Simulation summary

wurtzite aluminum nitride, Sc_Al-v_Al complex, charge 0, spin 3/2, about Cs symmetry, nucleus: Al with 4 N at 1.87 to 1.89 Å, 1.87 Å from the atom with the most spin, mean of 2 alike, the higher in isotropic coupling's size of 2 such
functional: HSE06
remark: the isotropic part lacks core polarization
²⁷Al principal hyperfine constant Aii (smallest in magnitude): -8.37 MHz
intermediate-magnitude principal value of the ²⁷Al hyperfine tensor: -9.35 MHz
aluminum-27 A-tensor principal value with the largest magnitude: -9.49 MHz

alpha-alumina, F_O-Zr_Al complex, charge -1, spin 1/2, about C1 symmetry, nucleus: Al with 1 F at 1.73 Å and 5 O at 1.88 to 1.98 Å, 3.1 Å from the atom with the most spin
functional: HSE06
remark: the isotropic part lacks core polarization
²⁷Al principal hyperfine constant Aii (smallest in magnitude): 10.4 MHz
intermediate-magnitude principal value of the ²⁷Al hyperfine tensor: 11.1 MHz
aluminum-27 A-tensor principal value with the largest magnitude: 19.9 MHz